Calculated properties

## LiCuSiS3 (C2221), P on S's site
the study of a defect (r²SCAN, against HSE06's band edges) results
ΔHf of the defect at EF = E_VBM + Eg/2 in its most favorable growth limit: 1.01 eV

## VBO4 (P3121)
r²SCAN results
shear modulus μ: 40 GPa
elastic modulus (E): 88 GPa

## Mo3Sc2O12 (Pbcn)
r²SCAN results
ρ_calc: 3.06 g cm⁻³
E_hull (compound itself excluded from the hull): -67 meV/atom
cohesive energy: 6.14 eV/atom

## FeReP (Pnma)
r²SCAN results
shear modulus μ: 176 GPa
elastic modulus (E): 444 GPa

## ZnBe3Te4 (I-42m)
DD-RSH-CAM with spin-orbit coupling results
theoretical DD-RSH-CAM minimum direct gap minus fundamental gap: 0.00 eV

## Ag3DyTe3 (R-3)
r²SCAN+rVV10 results
ρ_calc: 7.61 g cm⁻³
E_hull (compound itself excluded from the hull): 11 meV/atom

## LuWN3 (C2/c)
r²SCAN, of the electrons alone, at long wavelengths results
refractive index n: 2.629
linear birefringence: 0.237

## LiBiAl6V8O32 (R3)
r²SCAN+rVV10 results
shear modulus μ: 39 GPa
elastic modulus (E): 96 GPa